Computed values

Within harmonic transition-state theory on optB88-vdW//rev-vdW-DF2, the reaction Ru(PhEt)(chd)* → Ru(cyclo[C(CHCH3)CHCHCHCHCH])(chd)* + H* on Ru(0001) precovered with 0.6 PhEt per nm² (1.59 nm² cell, PhEt: ethylbenzene, chd: 1,3-cyclohexadiene) (remark: the same calculation in rev-vdW-DF2 missed its lab check on clean surfaces' barriers; may be too fast, as any rise to the separated fragments isn't counted) is found to have a log10 k_fwd (s⁻¹) at 200 °C of 10.0, a log10 k_fwd (s⁻¹) at 300 °C of 10.6 and a log10 k_fwd (s⁻¹) at 400 °C of 11.0.